DFT results

Compound; Symmetry; Functional; Work function Φ [eV]; observed
SrPt₃Cu₂ (303̄1) surface; P6/mmm, No. 191; r2SCAN meta-GGA; 4.11; -
FeCo₆Ga₅ (101̄0) surface; P3̄m1, No. 164; r2SCAN meta-GGA; 4.60; -
fcc indium (331) surface; -; r²SCAN+rVV10; 4.02; In (tetragonal, I4/mmm): work function = 4.12 eV
Al₅Se₈ (100) surface; F4̄3m, No. 216; DFT (PBEsol); 5.68; -